DFT results

compound & space group & functional & result \\
\hline
BaSrAu & P3m1 & r2SCAN+rVV10 & resistivity times mean free path along worst axis 25.0 ×10⁻¹⁶ Ω m²; spin polarisation of current -4 % \\
Hf5ZrRu6 & Cmmm & r2SCAN & resistivity times mean free path along worst axis 25.1 ×10⁻¹⁶ Ω m² \\
Fe₄CoRh₃ & P4/mmm, #123 & r2SCAN & resistivity times mean free path along worst axis 12.7 ×10⁻¹⁶ Ω m²; spin polarisation of current 61 % \\
La₆Bi₅Te & C2/m, #12 & r2SCAN+rVV10 & resistivity times mean free path along worst axis 49.3 ×10⁻¹⁶ Ω m² \\